Calculated properties

r2SCAN on HSE06 geometries run on diamond cubic silicon, complex formed by substitutional Sn and F at an interstitial site, charge 0, spin 1/2, about Cs symmetry, nucleus: F with 1 Si at 1.66 Å and 1 Sn at 2.20 Å, part of the defect, 2.2 Å from the atom with the most spin (remark: this charge is never the stable one; probably depends on the cell's size) finished: Voronoi spin population of the atom = 0.021 electrons